Computed values

thermal ALD of Mo3Si on Si-terminated Mo3Si(110) using MoO2Br2 and then Si2H6, doses: 10 Pa for 2 s then 100 Pa for 10 s, with 5 s purges / a mean-field microkinetic model on r2SCAN+rVV10//rev-vdW-DF2 (worse than guessing on published processes) (remark: this model missed its lab check; some by-products' volatility is assumed; saturation is unsure, as dense layers rebuild the surface; no growth of Mo3Si, with solid SiO2 favoured; that may be false, as this functional puts deposition too far uphill) / net per-cycle Mo growth at 200 °C 0.00 atoms/nm² / net per-cycle Si growth at 200 °C 0.00 atoms/nm² / net per-cycle Mo growth at 300 °C 0.00 atoms/nm² / net per-cycle Si growth at 300 °C 0.00 atoms/nm² / net per-cycle Mo growth at 400 °C 0.00 atoms/nm² / net per-cycle Si growth at 400 °C 0.00 atoms/nm²
thermal ALD of Mo on Mo(110) from Mo(CH2CHCH2)4, then O3, then H2, doses: 10 Pa for 2 s then 100 Pa for 10 s then 100 Pa for 10 s, with 5 s purges / a mean-field microkinetic model on rev-vdW-DF2 (worse than guessing on published processes) (remark: this model missed its lab check; the precursor already loosens a ligand as it lands; the model has no sink for the precursor's carbon, so any that stays limits growth; saturation is unsure, as dense layers rebuild the surface; self-limited growth; not yet steady) / net per-cycle Mo growth at 300 °C 0.46 atoms/nm²
MoSi2 film grown by thermal ALD from successive Mo(PF3)6, SiCl4 and H2 exposures, in that order, on Si-terminated tetragonal-phase MoSi2(112), doses: 10 Pa for 2 s then 100 Pa for 10 s then 100 Pa for 10 s, with 5 s purges / a mean-field microkinetic model on r2SCAN+rVV10//rev-vdW-DF2 (worse than guessing on published processes) (remark: this model missed its lab check; no growth of MoSi2; that may be false, as this functional puts deposition too far uphill) / net per-cycle Mo growth at 100 °C 0.00 atoms/nm² / net per-cycle Si growth at 100 °C 0.00 atoms/nm² / net per-cycle Mo growth at 200 °C 0.00 atoms/nm² / net per-cycle Si growth at 200 °C 0.00 atoms/nm² / net per-cycle Mo growth at 300 °C 0.00 atoms/nm² / net per-cycle Si growth at 300 °C 0.00 atoms/nm²